DFT results

Task: estimate the r2SCAN result for zircon-type dysprosium vanadate.
Answer: highest longitudinal-optic (LO) polar mode frequency 970 1/cm

Q: What does r2SCAN give for Cr4NiCuSe8 (F-43m)?
A: The net spin moment is 0.67 μB per atom.